Compound  Symmetry  System  Theory  Remark  Result
intermetallic Pt2Ni8Ga  C2/m  -  HSE06  -  electronic DOS in a window of about ±0.4 eV centered on the Fermi energy 0.342 states/eV per atom; spin polarization around the Fermi energy -30.04 %; largest atomic spin magnetic moment 1.089 μ_B
Ba2Pt3AuGa4  P-4m2  neutral Pt vacancy (5-fold site), 30-atom cell  rMS-RPBEl  -  electronic DOS in a window of about ±0.4 eV centered on the Fermi energy 0.517 states/eV per atom
Mg4Y5Ag  P4/mmm  neutral Mg vacancy (8-fold site), 40-atom cell  PBEsol  -  electronic DOS in a window of about ±0.4 eV centered on the Fermi energy 1.057 states/eV per atom
intermetallic Pd2CuSn  P4/mmm  neutral Pd vacancy defect (next to 4 Cu, 4 Pd and 4 Sn), 32 atoms/cell  r²SCAN  -  electronic DOS in a window of about ±0.4 eV centered on the Fermi energy 0.450 states/eV per atom
Sc6In2N  Fm-3m  -  r2SCAN+D3(BJ)-ATM  -  electronic DOS in a window of about ±0.4 eV centered on the Fermi energy 0.886 states/eV per atom
intermetallic Sr2Ga3  Fdd2  Ge dopant on a Ga site (10-fold site), 1-in-18 replacement  HSEsol  -  electronic DOS in a window of about ±0.4 eV centered on the Fermi energy 0.381 states/eV per atom
Pd4Cu3Sn2  C2/m  -  r2SCAN+rVV10  -  electronic DOS in a window of about ±0.4 eV centered on the Fermi energy 0.300 states/eV per atom
D03 Mn3Si  -  Bi dopant on a Si site, 25% Bi substitution  HSE06  doubtful: the cells may be in different spin or electronic states, so their differences needn't come from the stated change  electronic DOS in a window of about ±0.4 eV centered on the Fermi energy 0.532 states/eV per atom; spin polarization around the Fermi energy -64.15 %; total spin moment m_s of the cell 48.87 μ_B; largest atomic spin magnetic moment 4.343 μ_B